Computed values

formula  space group  case  theory  result
MnGe6Se8  R-3  -  r²SCAN+rVV10  elastic stiffness C15 1.2 GPa
Ti2IrPtCu2In2  P-4m2  193Ir Mössbauer spectrum  r2SCAN  Ir isomer shift relative to Ir metal 0.72 mm/s
Rb3USb3Se8  R-3m  -  r²SCAN+rVV10  unsigned on-site spin magnetic moment (U, w/ SOC) 1.83 μ_B
Y3Mg3Pd2Au  P-62m  -  r2SCAN  ħω_p 3.55 eV; v_F,rms 3.56 ×10⁵ m/s; ρ_0 × λ 16.7 ×10⁻¹⁶ Ω m²; minimum unscreened plasma frequency 2.65 eV; ω_p,max 4.87 eV; product of bulk resistivity and mean free path (ρ_0λ) along the optimal axis 8.84 ×10⁻¹⁶ Ω m²
Ba4Ru3PoO12  C2/m  -  r2SCAN  cell volume per atom 15 Å³/atom
C22H24N4O4Zn  P-1  -  r²SCAN+rVV10  calculated E_g (direct) 1.51 eV
Ag2NiF6  P4_2/mnm  -  r²SCAN+U  total magnetic moment per atom 0.0 μB/atom
UZr4N5  I4/m  -  r2SCAN  cell volume per atom 13 Å³/atom
Y6SnGe2S3  C2/m  -  HSE06  calculated band gap with SOC 0.00 eV
alpha-PbBiVO5  -  -  r2SCAN  bulk elastic modulus 23 GPa
Sc2IrSi2  P4/mbm  -  r2SCAN  smallest silicon–silicon separation d_min 2.39 Å; nearest-neighbour Ir–Si distance 2.45 Å; nearest-neighbour Sc–Si distance 2.70 Å
Rb3Mg2PaO6  C2/m  -  HSE06  calculated E_g (direct) 5.16 eV; calculated band gap with SOC 4.85 eV; calculated E_g^dir (with SOC) 4.99 eV
NiSi64  R-3m  -  r2SCAN  elastic stiffness C11 197 GPa; elastic stiffness C12 53.7 GPa; elastic stiffness C13 43.1 GPa; elastic stiffness C33 203 GPa; elastic stiffness C44 60.4 GPa; elastic stiffness C14 -12.4 GPa
SrV2O6  Pnma  -  r2SCAN  hole mass along the b-axis 8.2 m₀; m_h* along c 9.1 m₀; hole effective mass along [100] 10 m₀
Ni3VTe2S2  Cmm2  -  r2SCAN  saturation magnetisation μ_0M_s 0.15 T; spin polarization at E_F -10 %
La3InC  Pm-3m  -  r2SCAN  elastic stiffness C11 111 GPa; elastic stiffness C12 32.9 GPa; elastic stiffness C44 38.9 GPa
Ba2Ho(BO3)2Cl  P21/m  -  r2SCAN  occupation n_5p per Ba atom 5.9; barium 5p band centre (filled states only, valence band top at zero) -10.80 eV; occupation n_5d per Ho atom 1.2; holmium 5d band centre (filled states only, valence band top at zero) -3.30 eV; occupation n_2p per B atom 1.1; boron 2p band centre (filled states only, valence band top at zero) -4.05 eV
Gd2FeCo2  Immm  -  r2SCAN  maximum ρλ over the transport axes 24.1 ×10⁻¹⁶ Ω m²; spin polarization of the current -25 %
Mg8Ni  I4/mmm  -  r2SCAN  occupation n_3d per Ni atom 9.2; barycentre of the filled part of the Ni 3d band referenced to the Fermi energy -1.52 eV
Sc3Ni2Ru  P4/mmm  -  r2SCAN  cell volume per atom 16 Å³/atom
MgSe (magnesium selenide)  P6_3/m  -  r²SCAN+rVV10  occupation n_4p per Se atom 5.4; selenium 4p band centre (filled states only, valence band top at zero) -1.20 eV
EuSeO4  Cmcm  -  r2SCAN  saturation magnetisation μ_0M_s 0.83 T; spin polarization at E_F 88 %
half-Heusler ZrIrSb  -  -  r2SCAN  nearest-neighbour Ir–Sb distance 2.74 Å; nearest-neighbour Zr–Ir distance 2.74 Å
Ti4Rh3Zn  P4/mmm  -  r2SCAN  ħω_p 3.77 eV; v_F,rms 3.20 ×10⁵ m/s; ρ_0 × λ 12.2 ×10⁻¹⁶ Ω m²; minimum unscreened plasma frequency 3.38 eV; ω_p,max 3.95 eV; product of bulk resistivity and mean free path (ρ_0λ) along the optimal axis 10.8 ×10⁻¹⁶ Ω m²